Simulation summary

DFT (PBEsol) gives a (10-10) slab of La2Sr (P-3m1) (16.4-Å-thick slab) a density of states within about 0.2 eV of the Fermi energy of 1.515 states/eV per atom.